DFT results

Compound	Space group	System	Theory	Remark	Result	experiment
Zn₁₅BeGa₈O₁₆N₈	P1, #1	-	B3LYP	-	calculated band gap with SOC 2.99 eV; ρ 5.58 g/cm3; energy above the convex hull of competing phases 40 meV/atom	-
D019 MgCd3	P63/mmc	-	r2SCAN	-	E_f -0.06 eV per atom	formation enthalpy -20.8 kJ/mol for MgCd3 (298 K)
NiGeO3	R-3	-	HSE06	-	calculated energy band gap 4.85 eV	-
FeCo₅Al₄	P4/mmm, #123	-	r2SCAN	-	atomic volume 11.4 A^3/atom	-
KNbO3	Pm-3m	-	r2SCAN	-	total magnetic moment per atom 0.00 Bohr magnetons per atom	-
Mg2Pt5Si3	P4/mbm	-	r²SCAN+rVV10	-	total magnetic moment per atom 0.00 Bohr magnetons per atom	-
Pd13Zn3	Amm2	-	r2SCAN	-	atomic volume 14.7 A^3/atom	-
InAl₃As₄	P4̄3m, #215	(100) surface	the study of adsorption in HSE06+D4 (starting from r²SCAN's structures)	-	energy change on hydrogen adsorption using the HSE06 hybrid functional with Grimme's D4 dispersion 0.61 eV	-
niobium gallium carbide MAX phase	P6₃/mmc, #194	-	PBEsol	-	bulk modulus 192 GPa	-
rock-salt lutetium monosulfide	Fm3̄m, #225	-	r2SCAN	-	ρ 8.92 g/cm3; energy above the convex hull of competing phases -16 meV/atom; cohesive energy E_c 5.71 eV per atom; Fermi-level density of states 0.41 per eV per atom	-
K₃Tl(TeO₃)₂	P3̄, #147	-	r2SCAN	-	bulk modulus 27 GPa	-
MgGeAs2	I-42d	-	DD-r²SCANH with spin-orbit coupling	-	calculated energy band gap 1.61 eV	-
Sr₃Fe₂TeO₉	P3̄m1, #164	-	r2SCAN	-	bulk modulus 150 GPa	-
LaZnGa	P6₃/mmc, #194	-	r2SCAN	-	E_f -0.60 eV per atom	-
K₂CuCl₃ (potassium trichlorocuprate(I))	Pnma, #62	-	r2SCAN	-	total magnetic moment per atom 0.00 Bohr magnetons per atom	-
CaAgZn	C2/m, #12	-	r2SCAN	-	atomic volume 21.8 A^3/atom	-
FeCo₄Ni₄	I4/mmm, #139	elements: metals	r2SCAN	-	lowest antisite pair formation energy -0.03 eV	-
DyHf₄Ru₅	P4/mmm, #123	-	r2SCAN	4f moments left out	total magnetic moment per atom 0.00 Bohr magnetons per atom	-
Ba₇Bi₃O₂	I4/mmm, #139	(001) surface	r2SCAN	on the Ba2O side of (001), nearest to Ba and Bi	H₂ dissociation barrier relative to the adsorbed molecule at the r2SCAN level 0.38 eV; r2SCAN H₂(g) dissociative chemisorption barrier 0.267 eV; r2SCAN energy of H₂ fragments coadsorbed on neighboring sites 0.18 eV; r2SCAN transition-state energy for H₂ dissociation 0.27 eV	-
OsSi₂ (osmium disilicide)	Cmce, #64	(110) surface	r2SCAN	-	E_vac − E_F 4.92 eV	-
Hf₄GaP	P4/mcc, #124	(001) surface	r²SCAN+rVV10	-	surface energy γ 2.32 J/m²	-
Li13Ni9O22	P-1	-	r2SCAN	-	atomic volume 8.1 A^3/atom	-
LaCCl	C2/m, #12	-	r²SCAN+rVV10	-	bulk modulus 33 GPa	-
CdIBr	R3m, #160	(101̄4) surface	r²SCAN+rVV10	-	surface energy γ 0.24 J/m²	-